Calculated properties

[r²SCAN] Hf4ZnAlC2 [P-6m2]: minimum hafnium–carbon bond distance d_min = 2.26 Å, minimum hafnium–zinc bond distance d_min = 2.96 Å, minimum hafnium–aluminum bond distance d_min = 3.00 Å
[r²SCAN] ScZr2Bi [Cmcm]: minimum scandium–bismuth bond distance d_min = 2.98 Å, nearest-neighbour Zr–Zr distance = 3.05 Å
[r²SCAN] MnCo3 [I4/mmm]: nearest-neighbour Co–Co distance = 2.46 Å, minimum manganese–cobalt bond distance d_min = 2.46 Å
[r2SCAN+rVV10] CoNb3Se8 [Pmm2]: minimum cobalt–selenium bond distance d_min = 2.35 Å, minimum niobium–selenium bond distance d_min = 2.59 Å
[r2SCAN+U] Co2TeO3 [C2/c]: minimum cobalt–oxygen bond distance d_min = 1.94 Å, minimum tellurium–oxygen bond distance d_min = 1.99 Å
[r²SCAN] NaAlH4 [Cmcm]: minimum aluminum–hydrogen bond distance d_min = 1.62 Å, minimum sodium–hydrogen bond distance d_min = 2.25 Å
[r2SCAN+rVV10] CsAsP2Se7 [C2]: minimum phosphorus–selenium bond distance d_min = 2.17 Å, minimum arsenic–selenium bond distance d_min = 2.67 Å, minimum cesium–selenium bond distance d_min = 3.61 Å
[r2SCAN+rVV10] C13H12CrO5 [P-1]: minimum hydrogen–carbon bond distance d_min = 1.08 Å, minimum carbon–oxygen bond distance d_min = 1.16 Å, nearest-neighbour C–C distance = 1.40 Å, minimum chromium–carbon bond distance d_min = 1.81 Å